Simulation summary

B4 Fe4 Ga1 (Immm) was studied in DFT (r2SCAN), where its E_form equals -0.19 eV/atom.
ordered Mg0.5Cd0.5TiO3 (R3) was studied in hybrid DFT (HSE06), where its E_form equals -2.73 eV/atom.
Within DFT (r2SCAN), Hg1 K2 O7 P2 (C2/c) is found to have an E_form of -2.13 eV/atom.
Be1 Rh3 (P4/mmm) was studied in DFT (r2SCAN), where its E_form equals -0.28 eV/atom.
Within r2SCAN+rVV10, rubidium sulfide (Pnma) is found to have an E_form of -1.23 eV/atom. Experiment gives Rb2S (cubic, Fm-3m) a formation enthalpy of -354 kJ/mol (298 K).
Within r2SCAN+rVV10, cotunnite-type PbBr2 (Pnma) is found to have an E_form of -1.06 eV/atom. When PbBr2 (Pnma) is measured, the formation enthalpy is -277.4 kJ/mol (298 K).
Within DFT (r2SCAN), Sc2TcIn (Fm-3m) is found to have an E_form of -0.38 eV/atom.
Within DFT (PBEsol), sodium auride (R-3m) is found to have an E_form of -0.27 eV/atom.
Li2AlB4 (R-3m) was studied in r2SCAN+rVV10, where its E_form equals -0.18 eV/atom.
Within DFT (r2SCAN), MoGaB (I41/amd) is found to have an E_form of -0.31 eV/atom.
SrAl5 (P6/mmm) was studied in DFT (PBE), where its E_form equals -0.14 eV/atom.
Cd1 Li2 Si1 Te4 (I-42m) was studied in hybrid DFT (HSE06), where its E_form equals -0.64 eV/atom.
Hg2 Li1 Mg1 (P4/mmm) was studied in DFT (r2SCAN), where its E_form equals -0.31 eV/atom.
RbHfF5 (Cmcm) was studied in DFT (r2SCAN), where its E_form equals -3.82 eV/atom.
Within DFT (r2SCAN), lithium lutetium fluoride (I41/amd) is found to have an E_form of -3.98 eV/atom.
ordered K1.5Na0.5AuAs (C2/m) was studied in r2SCAN+rVV10, where its E_form equals -0.56 eV/atom.
Within DFT (r2SCAN), Ni1 P1 Y1 (P-6m2) is found to have an E_form of -1.33 eV/atom.
F3 O3 Sc1 W1 (R3) was studied in DFT (r2SCAN), where its E_form equals -3.24 eV/atom.
Within DFT (r2SCAN), As1 Be1 Nb1 (P4/nmm) is found to have an E_form of -0.03 eV/atom.
Ga1 Nb1 O6 Pb2 (R32) (ISPIN = 1) was studied in DFT (r2SCAN), where its E_form equals -2.04 eV/atom.
In4 Lu1 Mg1 Pd1 (P4/mmm) was studied in DFT (PBEsol), where its E_form equals -0.42 eV/atom.
As4 Be1 Rh6 (P-6m2) was studied in DFT (r2SCAN), where its E_form equals -0.47 eV/atom.
As1 Mo1 Te1 (R-3m) (ISPIN = 1) was studied in r2SCAN+D4, where its E_form equals -0.27 eV/atom.
As2 Cd1 Na4 (R-3m) was studied in hybrid DFT (HSE06), where its E_form equals -0.45 eV/atom.